{"formula": "wurtzite gallium mononitride", "case": "P at the N position complexed with Li at the Ga position, charge +1, spin 1/2, about C1 symmetry, nucleus: Ga with 4 N at 1.92 to 2.00 Å, 3.03 Å from the atom with the most spin", "xc": "HSE06 hybrid DFT", "remark": "this charge is never the stable one; the isotropic part lacks core polarization", "isotropic ⁶⁹Ga hyperfine coupling a [MHz]": 11.2, "axial ⁶⁹Ga hyperfine coupling b (A∥ = a + 2b) [MHz]": 1.25}